Relaxed structures from a DFT study of the gas-phase protolysis Sn(CH3O)Cl3 + CH3OH → Sn(CH3O)2Cl2 + HCl

They can include metastable forms and fragments. Learned potentials proposed many of the starting structures.

The reactants' complex (2 C, 3 Cl, 7 H, 2 O and 1 Sn atoms, singlet), relaxed in ωB97X-D3(BJ):
15
pbc="F F F"
Sn -0.629 -0.178 0.972
C 1.998 -1.542 1.021
H 2.86 -1.771 0.373
H 2.352 -0.956 1.885
H 1.576 -2.489 1.395
O 1.06 -0.818 0.236
Cl -0.693 2.086 1.401
Cl -2.672 -1.019 0.343
Cl -0.496 -1.031 3.13
C -1.174 1.532 -1.89
H -2.221 1.509 -1.561
H -0.715 2.482 -1.58
H -1.133 1.418 -2.984
O -0.528 0.416 -1.266
H 0.416 0.359 -1.476
